At the DFT-r2SCAN level, monoclinic Al3Ga2BAs6 [#8] shows a lattice constant a of 20.31 Å, a cell length b of 3.905 Å and a c-axis lattice parameter of 6.804 Å. According to DFT-r2SCAN, La3Pt2Si4 [C2/m] has a lattice constant a of 11.47 Å, a cell length b of 4.177 Å and a c-axis lattice parameter of 8.463 Å. According to r2SCAN+D3(BJ), Fe_Ga (site 3 of 3) in trigonal Al4Ga3InSe8 [#156] (1 out of 9) has a lattice constant a of 3.788 Å, a c-axis lattice parameter of 32.41 Å, an average distance from the impurity site to the 4 nearest atoms of 2.405 Å and a relative change in mean atomic volume of -0.318 %. At the DFT-r2SCAN level, S_P in tetragonal In3NP2 [#119] (1 out of 10) shows a lattice constant a of 3.965 Å, a c-axis lattice parameter of 16.82 Å, an average distance from the impurity site to the 4 nearest atoms of 2.598 Å and a relative change in mean atomic volume of 0.527 %. At the DFT-r2SCAN level, P_Al in chalcopyrite AlCuS2 [#122] (1 out of 8) shows a lattice constant a of 5.284 Å, a c-axis lattice parameter of 10.56 Å, an average distance from the impurity site to the 4 nearest atoms of 2.374 Å and a relative change in mean atomic volume of 0.525 %. At the DFT-r2SCAN level, In_Ag in tetragonal AgAu2Mg2 [#127] (1 out of 8) shows a lattice constant a of 7.512 Å, a c-axis lattice parameter of 3.277 Å, an average distance from the impurity site to the 14 nearest atoms of 3.244 Å and a relative change in mean atomic volume of 0.575 %. At the DFT-r2SCAN level, tetragonal AuLa5 [#123] shows a lattice constant a of 3.818 Å and a c-axis lattice parameter of 13.72 Å. At the DFT-r2SCAN level, Fe_In (site 3 of 3) in hexagonal In2Pt3 [#194] (1 out of 16) shows a lattice constant a of 5.594 Å, a c-axis lattice parameter of 13.83 Å, an average distance from the impurity site to the 9 nearest atoms of 2.761 Å and a relative change in mean atomic volume of -0.658 %. At the DFT-r2SCAN level, Ti_Sc in tetragonal Al8CoSc2 [#123] (1 out of 8) shows a lattice constant a of 4.082 Å, a c-axis lattice parameter of 10.70 Å, an average distance from the impurity site to the 12 nearest atoms of 2.849 Å and a relative change in mean atomic volume of -0.916 %. At the DFT-r2SCAN level, tetragonal Pd5PtLa8 [#82] shows a lattice constant a of 9.183 Å and a c-axis lattice parameter of 9.200 Å. According to DFT-HSE06, Cd_In (next to 1 Cl and 5 I) in orthorhombic In4ClI3 [#65] (1 out of 16) (remark: doubtful: the cells may differ in a second way, such as a distortion that only some of them made, so their differences needn't come from the stated change) has a lattice constant a of 9.650 Å, a cell length b of 14.07 Å, a c-axis lattice parameter of 4.861 Å, an average distance from the impurity site to the 6 nearest atoms of 3.336 Å and a relative change in mean atomic volume of 0.398 %. According to HSE06+D3, trigonal HfP2O6F2 [#164] has a lattice constant a of 5.403 Å, a D_calc of 4.070 g cm⁻³, a mean nearest-neighbour distance of 1.558 Å and an average nearest-neighbor distance for fluorine atoms of 1.544 Å. According to DFT-r2SCAN, C_N (next to 4 Al and 2 Ga) in monoclinic Al5Ga2N7 [#12] (1 out of 21) has a lattice constant a of 9.195 Å, a cell length b of 4.105 Å, a c-axis lattice parameter of 6.481 Å, an average distance from the impurity site to the 6 nearest atoms of 2.065 Å and a relative change in mean atomic volume of 0.865 %. According to DFT-r2SCAN, Co substituting for Ag in AgAlO2 [Pna21] (1 in 8) has a lattice constant a of 5.415 Å, a cell length b of 6.898 Å, a c-axis lattice parameter of 5.373 Å, an average distance from the impurity site to the 4 nearest atoms of 2.091 Å and a relative change in mean atomic volume of -1.488 %. At the DFT-HSE06 level, tetragonal ZrCu2F8 [#97] shows a lattice constant a of 5.494 Å, a c-axis lattice parameter of 9.796 Å, a D_calc of 4.160 g cm⁻³, a mean nearest-neighbour distance of 1.914 Å and a shortest interatomic distance of 1.895 Å. According to DFT-r2SCAN, tetragonal NiCo2Fe4Mn [#139] has a lattice constant a of 5.696 Å and a c-axis lattice parameter of 5.722 Å.